DFT results

Mo(110)-(2×1) with 0.5 ML of O in threefold hollow sites, Cl atom (in Cl4W; bonded to W, and to 2 Mo of the surface) of reacted WCl5 (split into Cl4W (on Mo and O) and Cl (on Mo)), coverage 0.89 per nm²
functional: r²SCAN+rVV10
remark: other products may be lower
r(Cl-W): 2.54 Å
d_min(Cl_ads–Mo_surf): 2.50 Å
longest adsorbate–surface Cl–Mo bond: 2.74 Å
height h above the top non-H atom of the adsorbate-free slab: 1.1 Å